GW (G₀W₀@r2SCAN) predicts that guanajuatite (Bi2Se3) has a theoretical band gap of 1.57 eV. In the lab, Bi2Se3 (rhombohedral, R-3m) shows a band gap of 0.3 eV (single crystal).
HSE06 hybrid DFT predicts that rhombohedral KTl2YBr6 [R3] has a theoretical band gap of 4.89 eV.